Computed values

At the PBE0 level, Zn4S3Te (No. 160) (external pressure of 4 GPa) shows a calculated minimum direct band gap of 1.953 eV.
According to rev-vdW-DF2, InAlSi2Te6 (No. 149) has a mean atomic volume of 30.2 Å^3/atom.
At the LDA level, SO2 (sulphur dioxide) (No. 41) (external pressure of 2 GPa) shows a calculated minimum direct band gap of 2.528 eV.
At the PBEsol level, Sc2MnTeO8 (Cmmm) (spins alternating (001) planes) shows a net spin moment of 0.00 Bohr magnetons per atom.
At the rigid-ion Morse (force field) level, the strontium magnesium titanium oxide SrMg2Ti2O7 (No. 8) (Cm ordering, 50% unlike pairs) shows a K0 of 126 GPa.
At the PBE level, intermetallic Ti2Cr2FeBi2 (No. 87) shows a calculated Eg sampled on the k-grid (possibly larger than the full-zone gap, set to 0 when less than 0.1 eV) of 0.00 eV.
At the TASK level, HfIr6Sn (Cmmm) (P4/mmm order) shows a calculated Eg of 0.00 eV.
According to PBEsol, intermetallic LaPd3Ni2 (No. 191) has a mean atomic volume of 16.3 Å^3/atom.